One N2 molecule in non-crystalline TiSi2O6 (at rest in the lowest-energy site of one cell, centered 3.13 Å from the nearest atom of the pristine glass, shortest contact N–O 3.10 Å) was studied in r²SCAN+rVV10 (remark: a learned potential made the glass), where its sum of the net Bader charges of the molecule's atoms equals -0.01 e, its intramolecular bond distance equals 1.112 Å, its Δr_max of the host atoms equals 0.03 Å and its strain energy E_strain of the host glass equals 0.00 eV.